Calculated properties

CuCoCr2Te6 (space group R3m); r2SCAN+rVV10; calculated electronic band gap 0.00 eV
MoFeBe (space group Imma); DFT-r2SCAN; calculated electronic band gap 0.00 eV
YZrO2N (space group C2/m); DFT-r2SCAN; calculated electronic band gap 2.46 eV
Rh(NO3)3 (space group R-3c); DFT-HSE06; calculated electronic band gap 3.68 eV
cubic lithium zinc antimonide; G0W0 with spin-orbit coupling; calculated electronic band gap 1.02 eV
NiGaO3 (space group R3c); r2SCAN+U; calculated electronic band gap 0.00 eV
NaVWI6 (space group P42/m); DFT-HSE06; calculated electronic band gap 2.43 eV
NaAlTe2 (space group I-42d); DFT-HSE06; calculated electronic band gap 3.09 eV
AlGeSe (space group P63mc); DFT-HSE06; calculated electronic band gap 1.17 eV
Mg2ZrSe4 (space group Cmmm); DFT-HSE06; calculated electronic band gap 1.53 eV
BaMgWO5 (space group P-1); DFT-r2SCAN; calculated electronic band gap 3.14 eV
CoTiW2S6 (space group P-62m); r2SCAN+rVV10; calculated electronic band gap 0.00 eV
ScSn2SbS6 (space group P21); HSE06+D3; calculated electronic band gap 1.87 eV
Y2ScBi2Te (space group P63/mmc); DFT-r2SCAN; calculated electronic band gap 0.00 eV
Li2Cu4AuAsCl (space group P4/nmm); DFT-HSE06; calculated electronic band gap 0.00 eV
Sr2PtH2I2 (space group P-3m1); r2SCAN+rVV10; calculated electronic band gap 1.67 eV
Ba2HgAs2 (space group Ibam); HSE06 with spin-orbit coupling; calculated electronic band gap 0.73 eV
MgNiF5 (space group C2/c); DFT-r2SCAN; calculated electronic band gap 0.55 eV
Bi2GeSb2Te4 (space group P-3m1); r2SCAN+D4; calculated electronic band gap 0.00 eV
Ca3ScMoO6 (space group R-3c); DFT-HSE06; calculated electronic band gap 2.23 eV
Na4MgIn2TiSe2S6 (space group C2/m); DFT-HSE06; calculated electronic band gap 1.79 eV
DyZr3N2 (space group P63/mmc); DFT-r2SCAN (remark: 4f levels left out); calculated electronic band gap 0.00 eV
Mg7Zn2Fe21O39N (space group Cm); DFT-HSE06; calculated electronic band gap 1.46 eV
Fe3MoO6 (space group R-3); DFT-HSE06; calculated electronic band gap 0.55 eV
Ni3ZrO5 (space group Pc); r2SCAN+U; calculated electronic band gap 3.48 eV
Ni2Ga2O5 (space group P2); r2SCAN+U; calculated electronic band gap 2.74 eV
bixbyite-type dithulium trisulfide, start: r²SCAN; GW (G₀W₀@r2SCAN) (remark: 4f levels left out); calculated electronic band gap 3.87 eV; vs lab value: Tm2S3 (cubic): band gap 2.43 eV
α-aluminium orthophosphate; GW (G₀W₀@r2SCAN); calculated electronic band gap 9.70 eV; vs lab value: AlPO4 (phase not stated): optical gap 8.1 eV
TiW2O7 (space group Pbam); r2SCAN+U+rVV10; calculated electronic band gap 0.00 eV
EuTa2S6 (space group P-1); DFT-r2SCAN (remark: without spin-orbit coupling); calculated electronic band gap 0.07 eV
LaAu3O6 (space group P21/c); DFT-r2SCAN; calculated electronic band gap 1.91 eV
SrHfSe3 (space group Cmcm); DD-r2SCANH with spin-orbit coupling; calculated electronic band gap 1.10 eV